First-principles data

We ran r2SCAN meta-GGA on Rh dissolved in AuAl2 [Fm-3m] (element-rich limits at μi = μi(pure element) or where a vacancy formation energy reaches zero, other compounds neglected) (remark: this method missed its lab check) and found that its equilibrium activation energy of diffusion by Al vacancies, from its most stable site (Au-rich) is 3.25 eV and its equilibrium activation energy of diffusion by Al vacancies, from its most stable site (Al-rich) is 6.16 eV. When Nb dissolved in RhAl [Pm-3m] (element-rich limits at μi = μi(pure element) or where a vacancy formation energy reaches zero, other compounds neglected) is calculated with PBEsol on r²SCAN geometries (remark: the same calculation in r2SCAN missed its lab check), the equilibrium activation energy of diffusion by Al vacancies, from its most stable site (Rh-rich) is 2.86 eV and the equilibrium activation energy of diffusion by Al vacancies, from its most stable site (Al-rich) is 5.72 eV. When Nb dissolved in PtAl2 [Fm-3m] (element-rich limits at μi = μi(pure element) or where a vacancy formation energy reaches zero, other compounds neglected) is calculated with RPBE on r²SCAN geometries (remark: the same calculation in r2SCAN missed its lab check), the equilibrium activation energy of diffusion by Al vacancies, from its most stable site (Pt-rich) is 1.84 eV and the equilibrium activation energy of diffusion by Al vacancies, from its most stable site (Al-rich) is 3.16 eV.